First-principles data

Formula & Symmetry & Case & Method & Remark & Result \\
\hline
F adsorbed on clean Ru(0001), coverage 15.9 nm⁻² & - & reaction F(g) → F(surface), 0.76 nm^2 surface supercell & RPBE//r2SCAN+rVV10 & r2SCAN+rVV10 missed its lab check & mean reaction energy (from zero up to this coverage) -3.19 eV \\
gas-phase dissociative ionization e⁻ + ZnEt(NiPr2) → ZnEt⁺ + NiPr2 + 2 e⁻ & - & - & B2GP-PLYP-D3(BJ)//ωB97X-D3(BJ) & not checked against measurements & thermochemical threshold energy at 0 K 10.02 eV \\
amorphous In-Ga-Zn oxide (In:Ga:Zn = 5:1:6) & - & O atom (neighbours Zn at 1.97 Å (which has 4 O), Zn at 2.02 Å (4 O), In at 2.11 Å (5 O), Zn at 2.12 Å (5 O)), defect-free, quenched sample 1, 1 eV broadening, energy scale calibrated to ZnO's measured peak & r2SCAN with a full core hole & such values missed their lab check; a learned potential made the glass & onset of the O K-edge absorption (where the cross-section reaches 0.25 Mb) 531.59 eV; centroid of the O K-edge absorption (over 528 to 548 eV) 538.48 eV; peak energy of the O K-edge absorption (1st of 3 peaks) 533.7 eV; peak energy of the O K-edge absorption (2nd of 3 peaks) 537.6 eV; peak energy of the O K-edge absorption (3rd of 3 peaks) 540.8 eV \\
reaction MoH(EtCp)2* → Mo(EtCp)2* + H* on Mo(110) & - & - & optB88-vdW//rev-vdW-DF2 & this method puts whole depositions too far uphill & reaction energy (each species adsorbed separately) -0.21 eV \\
F⁺ fragment ion production via e⁻ + SbF3 → SbF2 + F⁺ + 2e⁻ in the gas phase & - & - & B2GP-PLYP-D3(BJ)//ωB97X-D3(BJ) & not checked against measurements & thermochemical threshold energy at 0 K 22.30 eV \\
Al in place of Zr paired with a vacancy of O at the 180° domain wall on (100) in polar orthorhombic (Pca21) ZrO2 & - & with the tetragonal pattern reversed and the polar layers in register, charge +1, defect at (0, 0, 0) and (-0.25, -0.25, 0.25) of the non-polar parent's cell, 3-fold O site, one defect per 51 Å² of wall & r2SCAN on r2SCAN+rVV10 geometries & not checked against measurements; uncorrected for its images' field, which can attract the wall & size of its energy difference between the two domains 0.011 eV \\
RhCl adsorbed on CN-precovered Rh(111) with 2.0 CN per nm² & - & cell cross-section 1.01 nm^2 & RPBE//rev-vdW-DF2 & the same calculation in rev-vdW-DF2 missed its lab check on clean surfaces & formation energy (against Rh(s), HCl(g) and H2(g)) -0.64 eV; change in adsorption energy from the clean surface (positive if weaker) -1.18 eV \\
adsorbate-free W(100) & - & one impact of a neutral 8 eV He atom, incidence: normal, impact parameters: 1.46 Å and 1.59 Å (two first-layer W atoms), slab temperature: 0 K, depth origin: topmost host atom, positive downward & r2SCAN molecular dynamics & one trajectory, not a mean & kinetic energy of the projectile (at 0.7 fs) 7.94 eV; kinetic energy of the projectile (at 4 fs) 7.78 eV; kinetic energy of the projectile (at 7.4 fs) 7.38 eV; kinetic energy of the projectile (at 10.9 fs) 6.38 eV; kinetic energy of the projectile (at 14.9 fs) 3.86 eV; kinetic energy of the projectile (at 20.5 fs) 1.93 eV \\
diamond cubic Si & Fd-3m & C–C defect pair (C_{Si}–C_{i}), minimum-energy configuration at every charge state & DD-r2SCAN & - & relaxation volume (charge -1, Fermi level at the valence band top) -8.8 Å³; relaxation volume (charge -1, Fermi level at the conduction band bottom) -6.1 Å³; slope of the formation energy with tensile biaxial strain in the (001) plane (charge -1, Fermi level at the valence band top, minimum over orientations) -36 meV/%; slope of the formation energy with tensile biaxial strain in the (001) plane (charge -1, Fermi level at the valence band top, maximum over orientations) 279 meV/%; slope of the formation energy with tensile strain under uniaxial stress along [110] (charge -1, Fermi level at the valence band top, minimum over orientations) -17 meV/%; slope of the formation energy with tensile strain under uniaxial stress along [110] (charge -1, Fermi level at the valence band top, maximum over orientations) 132 meV/% \\
rutile (001) TiO2/SiO2 SL & - & 2 and 2 cation planes in turn, stress-free, space group P21, the ideal rutile cell's axes a ≤ b & DFT-PBEsol & not checked against measurements; functionals disagree on whether it's polar; the cell is polar, so this may be a frozen ferroelectric's response; undoped rutile TiO2 comes out much too soft & ionic polarization from formal charges 6.3 μC/cm² \\
Ge-I & - & Ni substitutional, spin magnetic moments of 2 and 1 μB in charge states 0 and -1, respectively & DFT-HSE06 & the spin is unsure & mass-weighted displacement ΔQ between the charge states (0/-1) 3.86 amu^½ Å; largest displacement of an atom between the charge states (0/-1) 0.22 Å \\
Nb5Ge3 & P63/mcm & r2SCAN lattice parameters and atomic positions & r2SCAN+SOC + Boltzmann transport with a constant relaxation time & the same calculation in r2SCAN missed its lab check on Hall coefficients for a constant mean free path; the mean Hall coefficient's sign depends on the scattering that is assumed & ordinary weak-field Hall coefficient at 295 K (negative if electron-like) (field along a) 1.03 ×10⁻¹⁰ m³/C; ordinary weak-field Hall coefficient at 295 K (negative if electron-like) (field along c) -13.0 ×10⁻¹⁰ m³/C; ordinary weak-field Hall coefficient at 295 K (negative if electron-like) (averaged over directions) -3.65 ×10⁻¹⁰ m³/C \\
transition state in the aqueous cleavage of the Mo-O bond of MoO2(OH)-OMoO2OH (a cluster model of MoO3) by acid hydrolysis with H3O⁺ & - & 3 further explicit waters, etchant at 1 mol/L, hydrolysis; at this point: Mo-O breaks & ωB97M-V/SMD//B3LYP-D4 & - & Mo-O Wiberg bond order (bond to the leaving group) 0.04; intrinsic atomic orbital charge on the central Mo 1.97 e; intrinsic atomic orbital charge on the leaving O -0.64 e \\
H segregated to the Σ11 (113)[1-10] symmetric tilt GB in face-centred cubic Cu & - & solute coverage of 1.18 nm⁻² & DFT-PBEsol & the same calculation in r2SCAN missed its lab check & segregation energy from its most stable site in bulk Cu (negative if bound) (most stable site) -0.10 eV \\
clean Cu2O(111) & - & ordered monolayer of the phosphonic acid C18H39O3P (R-PO(OH)2 → RPO3H* + H*, R = octadecyl, H* on a surface anion), surface density 4.84 molecules per nm², 3 in each cell & rev-vdW-DF2 & not checked against measurements; a non-stoichiometric surface may be more stable; not every molecule is bonded to the surface; protons moved, so the layer isn't quite the equation's product; includes a rearrangement of the surface & reaction energy per molecule (from the uncoated surface and the gas, negative if favourable) -3.38 eV; reaction energy per area (from the uncoated surface and the gas, negative if favourable) -16.3 eV/nm² \\
Si-doped m-HfO2 (P21/c), 6.25 cat% Si & - & on a (001) polar-phase template at 0% epitaxial strain, in its own energetically favored orientation, one Hf30Si2O64 quasirandom configuration & r2SCAN+rVV10 & not checked against measurements & shortest edge of the pseudocubic cell 4.988 Å; middle edge of the pseudocubic cell 5.160 Å; longest edge of the pseudocubic cell 5.270 Å \\
Si substituting for Ni at the coincidence interface of NiAl(110) with bcc Ta(110) & - & solute coverage 1 atom per 0.70 nm², 2:3 coincidence cell, 0° rotation, Ta strained 0.1% and 0.1% & DFT-r2SCAN & this method missed its lab check; an idealized interface, with no sites tried inside the Ta; a lower, rearranged form isn't counted; the conductor would break within itself first & Rice-Wang change in the work of separation per solute atom (negative if embrittling) (solute on the Ta fracture surface) -0.55 eV; change in the work of separation per area (solute on the Ta fracture surface) -0.13 J/m² \\
a shorted capacitor of tetragonal (P4mm) PbTiO3 (001) between Co-ended CoAl(001) electrodes & - & 17 cation planes thick, ending in TiO2, CsCl-type CoAl strained to fit the film, abrupt single-domain model & LDA on r2SCAN+rVV10 geometries & the same calculation in r2SCAN+rVV10 missed its lab check; carriers spilled into the film in r2SCAN+rVV10, so barriers and fields reflect a pinned band edge, not the interface; includes any change in the interface's bonding & change in the electron barrier on polarization switching (pointing away from the electrode minus toward it) 0.96 eV \\
the gas-phase dissociation Rh(CO)(NH3)⁺ → Rh(CO)⁺ + NH3 & - & - & ωB97M-V//ωB97X-D3(BJ) & not checked against measurements; unsure, as CCSD(T) disagrees; a ground state's spin is unsure & dissociation energy at 0 K 2.16 eV \\
Zr(NMe2)4 adsorbed on amorphous InGaZnO4 with 6.9 OH per nm² & - & molecular adsorbate, areal density 0.86 nm⁻² & r2SCAN+rVV10 & one small patch, and a learned potential made the glass; the surface is metastable, as it has a lower form; at best metastable, as a reacted form is lower in r2SCAN+rVV10 & net Bader charge on the adsorbate 0.21 e; vacuum level shift on adsorption -0.46 eV \\
TaHF4···AlH2F product complex formed by gas-phase ligand exchange between TaF5 and AlH3 & - & singlet state & r2SCAN-D4//ωB97X-D3(BJ) & not checked against measurements & enthalpy at 298 K relative to the separated reactants -136.6 kJ/mol \\
SiC & P63mc & polytype 4H, unconfined compression, loading axis [10-10] & DFT-r2SCAN & - & transverse strain (along [-12-10], at 0.8% compressive strain) 0.2 %; transverse strain (along [-12-10], at 2% compressive strain) 0.5 %; transverse strain (along [-12-10], at 4% compressive strain) 1.0 %; transverse strain (along [-12-10], at 6% compressive strain) 1.6 %; transverse strain (along [-12-10], at 8% compressive strain) 2.4 %; transverse strain (along [-12-10], at 10% compressive strain) 3.2 % \\
dipolar dissociation (DD) channel e⁻ + BF(NH3) → F⁻ + [B(NH3)]⁺ + e⁻ (gas phase) & - & - & CCSD(T)//ωB97X-D3(BJ) & not checked against measurements & thermochemical threshold energy at 0 K 9.75 eV \\
corundum (Al2O3) & - & Cl–vacancy defect pair (Cl_{O}–V_{Al}), charge +1, spin 1/2, about C1 symmetry, nucleus: Al with 6 O at 1.82 to 2.01 Å, 1.88 Å from the atom with the most spin & PBEsol on HSE06 geometries & the ground state is unsure & quadrupole coupling eQVzz/h of ²⁷Al -2.33 MHz; net spin on the atom (in its Voronoi cell) 0.000 electrons \\